First-principles data

With MACE-MPA-0 (machine-learned potential), we obtain for ScInZr2B4 (space group Cmmm) (remark: without LO-TO splitting) a highest-frequency Γ mode without LO–TO splitting of 439 cm⁻¹.